First-principles data

Q: What does GGA-PBEsol give for wurtzite CdSe (-1% biaxial strain parallel to (0001))?
A: The strain along the (0001) plane normal is 0.909 %.

Task: estimate the MS-PBEl result for CaLa2Au (R-3m).
Answer: cell volume per atom 37.9 Å³/atom

Q: What does AM05 give for Au2ZnSnS3Se (P1, no. 1)?
A: The electron effective mass is 0.34 m_0.

Task: estimate the HLE17 result for Cu2InGaO4 (P2/m).
Answer: calculated direct band gap 1.136 eV

Q: What does r²SCAN give for Nb3Au2 (I4/mmm, no. 139) (+1.2% biaxial strain parallel to (001))?
A: The mean density of states in a window of roughly ±0.2 eV centred on EF is 0.642 states/eV per atom, the energy relative to the unstrained structure is 4.542 meV atom⁻¹ and the avg. in-plane stress (+ = tension) is 3.315 GPa.

Task: estimate the GGA-PBEsol result for NaLiCuPS4 (I-4, no. 82) (remark: without LO-TO splitting).
Answer: highest Γ-point phonon frequency 516 1/cm

Task: estimate the HSE result for Sr2SnPbSi (Pm, no. 6) (-2.4% biaxial strain parallel to (010)).
Answer: mean density of states in a window of roughly ±0.2 eV centred on EF 0.280 states/eV per atom, energy relative to the unstrained structure 11.73 meV atom⁻¹ and avg. in-plane stress (+ = tension) -2.558 GPa

Task: estimate the rigid-ion Morse (force field) result for Sc2SiGeO7 (Cm, no. 8) (-0.75% biaxial strain parallel to (001)).
Answer: energy relative to the unstrained structure 0.904 meV atom⁻¹ and avg. in-plane stress (+ = tension) -1.599 GPa